Formula & Space group & Method & Result \\
\hline
C₁₈H₁₄N₄O₂ & P-1, #2 & r2SCAN+rVV10 & mean Bader basin volume V_Bader of C 9.6 Å³; mean Bader basin volume V_Bader of H 5.6 Å³; mean Bader basin volume V_Bader of O 17.9 Å³; mean Bader basin volume V_Bader of N 14.0 Å³ \\
Ba₈As₅S & I-4, #82 & r2SCAN+rVV10 & bulk modulus B_0 35 GPa \\
Rh₂Pt₃Cu & P4/mmm, #123 & r2SCAN & minimum Pt–Cu interatomic distance 2.65 Å; minimum Rh–Pt interatomic distance 2.74 Å \\
MoRh4Zn3 & P4/mmm & r2SCAN & real part ε_1 of the complex permittivity for 633 nm light 12; imaginary part of the dielectric function at 633 nm 34 \\